Computed values

With DFT-PBEsol, we obtain for Sn2CdPb2SeTe4 (space group Amm2) (remark: doubtful: the cell and its end members may not have kept one structure) an energy relative to the composition-weighted average of Sn2Pb3SeTe4 and Sn2Cd3SeTe4 in their I4/mmm forms of 6.891 meV/atom.
Calculations on Sn2Cd2PbSeTe4 (space group Cmmm) with DFT (r2SCAN) (remark: doubtful: the cell and its end members may not have kept one structure) yield an energy relative to the composition-weighted average of Sn2Pb3SeTe4 and Sn2Cd3SeTe4 in their I4/mmm forms of 9.383 meV/atom.